Simulation summary

According to r²SCAN ΔSCF, a chlorine-for-oxygen substitution adjacent to a sulfur-for-oxygen substitution (ClO–SO) in monoclinic gallium(III) oxide (charge +1, on the O site with 3 Ga at 1.84 to 1.94 Å, atom: S with 3 Ga at 2.18 to 2.29 Å and 2 O at 2.81 Å, part of the defect) (remark: such values missed their lab check, which had only other elements) has a core-level S 2p binding-energy shift (relative to S on O's site at charge 0) of 0.37 eV, an initial-state part of the S 2p shift (relative to S on O's site at charge 0) of 0.40 eV and a final-state (screening) part of the S 2p shift (relative to S on O's site at charge 0) of -0.03 eV.

At the DFT-r2SCAN level, an O atom (bonded to 2 In and 2 Ga; 3.85 Å from the defect) at interstitial H (charge +1; as a hydroxyl; nearest metals Ga at 2.4 Å, Ga at 2.5 Å, In at 2.6 Å, Ga at 2.9 Å and In at 3.3 Å) in amorphous indium-gallium oxide (1:2 In:Ga) (remark: such values missed their lab check; a learned potential made the glass; includes a lasting rearrangement of the glass) shows a quadrupole coupling C_Q of ¹⁷O of -2.41 MHz and a field-gradient asymmetry η of 0.85.

According to TASK on r²SCAN geometries, InAlP2 (P-4m2) with Ge on 12.5% of the Al sites (1.4×10²¹ cm⁻³) (ordered alloy, periodic array of neutral dopants, at the undoped r2SCAN lattice, no spin-orbit coupling) (remark: not checked against measurements; one dopant per cell can't show mixed charge states) has a number of free carriers per dopant in the host's bands of 0.00.

According to LAK with a full core hole on r²SCAN geometries, an O atom (neighbours Ga at 1.86 Å (which has 4 O), Ga at 2.03 Å (5 O), Ga at 2.13 Å (5 O), Ga at 2.17 Å (5 O)) in amorphous indium-gallium oxide (1:5 In:Ga) (pristine, quenched model 1, 1 eV broadening, energies calibrated against the measured ZnO peak) (remark: not checked against measurements; a learned potential made the glass) has a peak cross-section of the O K-edge absorption (1st of 4 peaks) of 1.32 Mb, a peak cross-section of the O K-edge absorption (2nd of 4 peaks) of 0.84 Mb, a peak cross-section of the O K-edge absorption (3rd of 4 peaks) of 0.65 Mb and a peak cross-section of the O K-edge absorption (4th of 4 peaks) of 0.39 Mb.

At the RPBE on r²SCAN geometries level, Rh_Ta in a-Ta50N32O18 (site average) (remark: not checked against measurements; a learned potential made the glass; only 2 sites gave a value; sites were chosen for an easy hop of the host's atom) shows a binding energy to a neighbouring Ta vacancy (positive if they attract) of -0.63 eV.

According to DFT-HSE06, interstitial aluminum (Al(i)) in AlN (aluminum nitride) (spin state with total moment 1 μB for defect charge 0 and 0 μB for defect charge -1, metastable form of the defect at charge -1) has a transition level above valence band (0/-1) of 5.26 eV and a transition level below conduction band (0/-1) of 0.34 eV.

At the rev-vdW-DF2 level, the reaction Ni(tmeda)Cl2* + AlH2* → Ni(tmeda)Cl* + AlH2Cl* on Al-terminated NiAl(100) (tmeda: tetramethylethylenediamine) (remark: this method puts whole depositions too far uphill) shows a reaction energy (each species adsorbed separately) of -0.13 eV.

At the r²SCAN on r²SCAN+rVV10 geometries level, W in place of Hf at the 180° domain wall on (100) in polar orthorhombic (Pca21) HfO2 (with the tetragonal pattern reversed and the polar layers in register, charge +2, defect at (0, 0, 0) of the non-polar parent's cell, one defect per 51 Å² of wall, wall moving with oxygen crossing the cation plane) (remark: not checked against measurements; uncorrected for its images' field, which can attract the wall) shows a barrier for the wall to step through the defect (easier direction) of 0.185 eV, a barrier for the wall to step through the defect (harder direction) of 0.280 eV, a highest overall climb for the wall to pass the defect (easier direction) of 0.250 eV and a highest overall climb for the wall to pass the defect (harder direction) of 0.280 eV.

At the DFT-HSE06 level, a boron-for-silicon substitution adjacent to a germanium-for-silicon substitution (BSi–GeSi) in low quartz (silica) (spin state with total moment 1 μB for defect charge -2 and 0 μB for defect charge -3, metastable form of the defect at charge -3) (remark: one charge is never the lowest (negative U); the pair isn't bound at some charges; an unsure charge correction) shows a mass-weighted displacement ΔQ between the charge states (-2/-3) of 4.60 amu^½ Å and a largest displacement of an atom between the charge states (-2/-3) of 0.72 Å.

At the PBEsol on r²SCAN+rVV10 geometries level, a freestanding (001)-oriented ZrO2 thin film 6 cation layers thick, cut from the ferroelectric orthorhombic Pca2_1 phase (P along c, 1×2 supercell, 2 × (OH⁻ on the P+ face, H⁺ on the P− face), 1 Hf_Zr per 53 Å² cell, dopants in the central layers) (remark: not checked against measurements; sensitive to the arrangement of H; its sign can depend on which middle layer the dopants took) shows a change on doping in the vacuum-level step (polarization's positive face minus polarization's negative face) of 0.01 eV.

At the HSE06 ΔSCF on r²SCAN+rVV10 geometries level, a C atom (bonded to 2 F, and to O and Hf of the surface) of intact adsorbed CF2 on hydroxylated monoclinic HfO2(-111), with 2.3 terminal OH and 2.3 bridging OH per nm² (coverage 0.76 per nm²) (remark: its lab check passed, but had no case like this; at best metastable, as a reacted form is lower; a bond of the surface opens) shows a core-level C 1s binding energy (from the vacuum level of the adsorbate-free surface, calibrated to one measured line) of 293.98 eV.

According to harmonic transition-state theory on optB88-vdW//rev-vdW-DF2, the reaction SiH3N(CH3)2* → N(CH3)2* + SiH3* on Si-terminated tetragonal WSi2(112) precovered with 6.4 Br per nm² (1.24 nm² cell) (remark: the same calculation in rev-vdW-DF2 missed its lab check on clean surfaces' barriers; the surface itself rearranges; the layer has a lower arrangement that the search missed; may be too fast, as any rise to the separated fragments isn't counted) has a log10 of the forward rate constant in s⁻¹ (200 °C) of -11.6, a log10 of the forward rate constant in s⁻¹ (300 °C) of -7.9 and a log10 of the forward rate constant in s⁻¹ (400 °C) of -5.2.

At the LAK on r²SCAN geometries level, an In atom (with a share of the trapped electrons; neighbours O at 2.09, 2.11, 2.16 and 2.56 Å; nearest metal In at 2.79 Å; 4.7 Å from the defect) at interstitial H (charge -1; as a hydroxyl; nearest metals Ga at 2.6 Å, In at 2.7 Å, In at 2.9 Å, In at 2.9 Å and Ga at 2.9 Å) in amorphous indium-gallium oxide (1:1 In:Ga) (remark: such values missed their lab check, which had only other elements; a learned potential made the glass; metals trap two of the electrons, and in HSE06 such forms are almost never as stable as charge +1) shows a quadrupole coupling C_Q of ¹¹⁵In of 138 MHz and a field-gradient asymmetry η of 0.57.

According to LAK on r²SCAN geometries, an O atom (bonded to 3 In and 1 Zn; 3.51 Å from the defect) at interstitial H (charge +1; as a hydroxyl; nearest metals In at 2.5 Å, In at 2.6 Å, In at 2.7 Å, Ga at 2.7 Å and Zn at 3.0 Å) in amorphous In-Ga-Zn oxide (In:Ga:Zn = 5:1:6) (remark: such values missed their lab check; a learned potential made the glass) has a quadrupole coupling C_Q of ¹⁷O of 3.37 MHz.

At the DFT-r2SCAN level, N on P's site next to O on P's site in zinc-blende GaP (F-43m) (charge -1) (remark: such values missed their lab check, which had only other elements; one k-point can split like atoms by about 0.3 eV) shows an initial-state P 2p binding-energy shift from the perfect crystal (one atom 5.6 Å from the defect's centre) of -0.35 eV, an initial-state Ga 2p binding-energy shift from the perfect crystal (one atom 6.0 Å from the defect's centre) of -0.40 eV and an initial-state P 2p binding-energy shift from the perfect crystal (one atom 6.0 Å from the defect's centre) of -0.23 eV.

At the r²SCAN+rVV10 level, the band of the bend of GeH bonded to three Ge (2 modes per cell) beside the reacting site before the step AsH3(g) → AsH2* + H* (at two bonded surface atoms (bare Ge and bare Ge)) on otherwise H-covered Ge(110) (1.4 nm² cell) shows a harmonic wavenumber of the band's lowest mode of 566 cm-1 and a harmonic wavenumber of the band's highest mode of 580 cm-1.

According to collision-limit rate theory on r²SCAN-D4//ωB97X-D3(BJ), the vapor-phase conversion of RhH(PF3)3 into RhH2(SiHCl2)(PF3)3 via SiH2Cl2 oxidative addition (remark: the same calculation in ωB97M-V missed its lab check on rates; no saddle was found, and the real rate may be far lower; may be far slower at low pressure) has a log10 of an upper bound on the rate constant in cm³ molecule⁻¹ s⁻¹ (100 °C, high-pressure limit) of -9.6, a log10 of an upper bound on the rate constant in cm³ molecule⁻¹ s⁻¹ (200 °C, high-pressure limit) of -9.6, a log10 of an upper bound on the rate constant in cm³ molecule⁻¹ s⁻¹ (300 °C, high-pressure limit) of -9.5 and a log10 of an upper bound on the rate constant in cm³ molecule⁻¹ s⁻¹ (400 °C, high-pressure limit) of -9.5.

At the PBEsol on HSE06 geometries level, an aluminum-for-zirconium substitution adjacent to a nitrogen-for-oxygen substitution (AlZr–NO) in m-zirconium dioxide (charge +1, spin 1/2, on the O site with 3 Zr at a mean 2.09 Å, about C1 symmetry, nucleus: Zr with 7 O at 2.01 to 2.37 Å, 2.97 Å from the atom with the most spin) (remark: this charge is never the stable one; the isotropic part lacks core polarization) shows an axial ⁹¹Zr hyperfine coupling b (A∥ = a + 2b) of -2.33 MHz.

At the DFT-r2SCAN level, the W_Mo + C_i defect complex in Mo (molybdenum) (Im-3m) (supercell of 108 sites, pair distance 4.84 Å, 1 shared host neighbour, C with 6 neighbouring Mo) shows a change in the relaxation volume on pairing of 0.0 Å³, a largest displacement of a host atom of 0.37 Å, a Bader charge of W of -0.13 e, a shortest W-Mo distance of 2.69 Å, a displacement of W off the lattice site of 0.11 Å and a Bader charge of C of -1.49 e.

According to r²SCAN-D4//rev-vdW-DF2, gaseous Au2(C10H17N2)2 in the saturated vapor over solid Au2(C10H17N2)2 (C10H17N2 has SMILES CC1(C)CC2CC(C)(C)[N-]C2=N1) (molecular crystal, space group Pbca, Z = 4) (remark: the same calculation in rev-vdW-DF2 missed its lab check on differences between like compounds; melting and decomposition are ignored; this method overstates metal-organics' vapor pressures, on average over tenfold) has a mole fraction (at the temperature where the vapor pressure is 1 Torr) of 1.

At the r²SCAN+rVV10//rev-vdW-DF2 level, SiH3Cl adsorbed on the silicon-terminated (112) face of tetragonal MoSi2 already covered with 16.9 fluorine atoms per square nanometer (periodic surface cell of 1.24 square nanometres) (remark: the same calculation in rev-vdW-DF2 missed its lab check on clean surfaces; the surface itself rearranges; the layer has a lower arrangement that the search missed; may include a further rebuilding of the surface) shows an adsorption energy (negative if bound) of -0.36 eV and a change in adsorption energy from the clean surface (positive if weaker) of -0.02 eV.

According to DLPNO-CCSD(T)/CBS//B3LYP-D4 plus ωB97M-V/SMD solvation, the reaction SiHF(SiH3)2 + NH2OH → SiF(ONH2)(SiH3)2 + H2 in aqueous solution (1 mol dm⁻³ in pure water, undissociated forms, no explicit solvent) (remark: checked against only a few measurements) has a Gibbs energy of reaction at 25 °C of -65.5 kJ/mol.

According to DFT-r2SCAN, BP (F-43m) (in shear on (111) along [1-10], other stresses relaxed) has a strain normal to the plane (at 21% shear strain) of 1.1 %, a strain normal to the plane (at 24.5% shear strain) of 1.4 %, a strain normal to the plane (at 28% shear strain) of 1.4 %, a strain normal to the plane (at 31.5% shear strain) of 1.6 %, a strain normal to the plane (at 35% shear strain) of 1.8 % and a strain normal to the plane (at 38.5% shear strain) of 3.2 %.

According to DD-RSH-CAM, a barium-for-aluminum substitution (BaAl) in YAl3N4 (Cm) (ordered compound, not a random alloy, Wyckoff site 2a, 4 × N at d_avg = 1.96 Å) (remark: this method missed its lab check on levels) has a zero phonon line (electron capture at charge 0) of 3.05 eV, a relaxation energy (electron capture at charge 0) of 0.85 eV, a mean phonon energy (electron capture at charge 0) of 63 meV, a lower bound on the Huang Rhys factor (electron capture at charge 0) of 13.5, a classical barrier to nonradiative capture (electron capture at charge 0) of 1.42 eV and an emission peak if radiative (electron capture at charge 0) of 2.20 eV.